## La2Pd2In (No. 127), after r2SCAN structural relaxation
r2SCAN with spin–orbit coupling + Boltzmann transport with a constant mean free path results
remark: the same calculation in r2SCAN missed its lab check; the mean Hall coefficient's sign depends on the scattering that is assumed
low-field Hall coefficient R0 for H ∥ a at T = 295 K: 0.931 ×10⁻¹⁰ m³/C
ordinary weak-field Hall coefficient at 295 K with the field along the c axis (negative for electron-like carriers): 3.05 ×10⁻¹⁰ m³/C
directionally averaged low-field Hall coefficient R0 at T = 295 K: 1.64 ×10⁻¹⁰ m³/C

## Pt3Al (I4/mcm), r2SCAN structure
HSE06 + Boltzmann transport with a constant mean free path results
remark: not checked against measurements; the lattice has imaginary phonons at 295 K in one or more functionals
orbital MR (B ⊥ I, Bλ = 100 T nm, three-axis average): 1.7 %
orbital MR (B ⊥ I, Bλ = 1000 T nm, three-axis average): 33 %
longitudinal orbital magnetoresistance Δρ/ρ at Bℓ = 100 T nm, averaged over three axes: 0.98 %
longitudinal orbital magnetoresistance Δρ/ρ at Bℓ = 1000 T nm, averaged over three axes: 19 %

## bare Mo(110), ordered monolayer of the phosphonic acid C4H11O3P (R-PO(OH)2 → RPO3* + H2, R = butyl), 3.58 molecules per nm², 1 per cell
r2SCAN+rVV10 on rev-vdW-DF2 geometries results
remark: this kind of calculation missed its lab check; such changes were mostly too negative
work function shift relative to the uncoated surface: -1.93 eV

## single Rh adatom on diamond(111), with one H on each top C atom
GGA-PBEsol results
remark: the same calculation in r2SCAN+rVV10 missed its lab check on barriers; it has partly or wholly broken a bond of the surface
activation energy for adatom hopping along the easiest direction: 1.087 eV

## ilmenite-type YScO3, stress-free
HSE06 on r2SCAN+rVV10 geometries results
remark: not checked against measurements; the ilmenite-type cell's phonons weren't tested
energy above the perovskite phase: 170.2 meV per formula unit

## CdSe (No. 186), inversion boundary (IDB* model) with (11-20) boundary plane, after in-plane rigid-body translation from the ideal structure, repeat period 30 Å
TASK on r2SCAN geometries results
remark: not checked against measurements; a shift away from the gap comes only from the repetition
calculated bandgap narrowing: -0.017 eV
ΔE_VBM (E_VBM minus that of the perfect crystal): 0.008 eV
conduction band offset relative to the perfect crystal (positive upward): 0.025 eV

## a-In–Ga–Zn–O with cation ratio In:Ga:Zn = 3:1:2, O atom (bonded to 2 In, 1 Ga and 1 Zn; 3.20 Å from the defect) at an O vacancy holding two H (charge 0; as two H on metals; the missing O was bonded to 4 In; nearest metals In at 1.9 Å, In at 2.2 Å, In at 2.4 Å, In at 2.4 Å and Ga at 3.4 Å)
HSE06 on r2SCAN geometries results
remark: such values missed their lab check; a learned potential made the glass
¹⁷O quadrupole coupling C_Q (eQV_zz/h): -2.89 MHz

## Al on Hf's site in a stack of amorphous HfO2 and amorphous SiO2 between TiN(001) electrodes with 1.7 more O per nm², 11.1 Å from the electrode's outer plane at interface 1 (with the amorphous HfO2) and 1.1 Å from the boundary between the oxides, in the amorphous HfO2, at a site bonded to 6 O, 8.6×10¹³ per cm²
LAK results
remark: one site in one model; includes a wider rearrangement of the stack; a lone defect's would differ; not checked against measurements
ΔHf at the electrode Fermi level vs. fcc Al and hcp Hf: 0.16 eV

## α-Al2O3 (No. 167), barium atom occupying an aluminum lattice site
DD-RSH-CAM results
remark: a charge may not be stable; a lower state may be missing; a further charge may be stable; this method missed its lab check
upper limit of the stable charge-state range: 3 e

## AlHCl2(a) → AlCl2(a) + H(a) on NiAl(110)-Al/Ni
r2SCAN+rVV10//rev-vdW-DF2 results
remark: the same calculation in rev-vdW-DF2 missed its lab check
energy barrier for the surface reaction from the adsorbed initial state: 0.06 eV
transition-state level on the energy profile, with the gas-phase reactant as zero: -2.19 eV

## clean (0001) surface of ruthenium, tricarbonyl(trimethylenemethane)ruthenium adsorbed on a full inhibitor layer of ethanethiol (bound by EtSH → C2H5S* + ½ H2; 6.3 per nm²), less one molecule per cell,, at a gas pressure of 10 Pa, in a 1.57 nm² simulation cell
transition-state theory on optB88-vdW//r2SCAN+rVV10 results
remark: not checked against measurements; with estimated vibrations
log10 of the fractional coverage of physisorbed or chemisorbed intact molecules in equilibrium with the gas at 250 °C, not counting reactions: -9.3

## a-In–Ga–Zn–O with cation ratio In:Ga:Zn = 2:1:2, O atom (bonded to 2 In and 2 Zn at 1.91 to 2.16 Å), defect-free, melt-quenched sample 3
r²SCAN results
remark: such values missed their lab check; a learned potential made the glass
¹⁷O quadrupole coupling C_Q (eQV_zz/h): 2.60 MHz
EFG tensor asymmetry: 0.68

## isolated neutral Sn–Hg diatomic system, lowest state identified, atoms colliding head-on, vs. initial relative kinetic energy
scalar-relativistic ωB97M-V results
remark: not checked against measurements
minimum approach distance at an energy of 1000 eV: 0.768 Å
minimum approach distance at an energy of 3000 eV: 0.565 Å

## cyclo[C(CH2CH3)(SiI3)CHCHCHCH] adsorbed on Ni-terminated δ-Ni2Si(100) (axes b < a < c)
detailed balance with unit sticking on rev-vdW-DF2 results
remark: this method missed its lab check on binding energies
log10(kd/s⁻¹) for desorption at 200 °C: -1.4
log10(kd/s⁻¹) for desorption at 300 °C: 2.3
log10(kd/s⁻¹) for desorption at 400 °C: 4.9

## glassy SiO_x at x = 1.75 (Si40O70 structural model), reaction Si-O + H2O → Si-OH + H-O of one molecule with one Si-O bond, at one 1.64 Å bond picked for a low transition state and for a low product, with the attacked Si bonded to 3 O and 1 Si, and the leaving O to 2 Si at an angle of 139° to the bond, in the product
r2SCAN+rVV10 results
remark: the glass is a bond-switching model
atoms-in-molecules (AIM) charge on the Si undergoing attack: 2.58 e
Bader charge q(O) of the leaving atom: -1.48 e
Bader charge of the molecule-derived O: -1.49 e
Bader charge q(H) of the transferred atom: 0.67 e

## surface reaction W(CH3)5_ads → W(CH3)4_ads + CH3_ads on tetragonal WSi2(112), Si termination
optB88-vdW//rev-vdW-DF2 results
remark: this method puts whole depositions too far uphill
reaction energy for separately adsorbed reactants and products: -2.19 eV